When a Si dangling bond (backed by two N and one O) with added O near the interface of SiO2 on Si3N4 (depth in a-Si3N4 = 0.7 Å, relative to interface 2) is calculated with HISS (remark: one site in one model; shallow levels aren't counted; a lower structure may be missing; the passivant also bonds to other atoms; probably a metastable form), the stable charge state with the Fermi level at the conduction band minimum of a-Si3N4 is -1 e.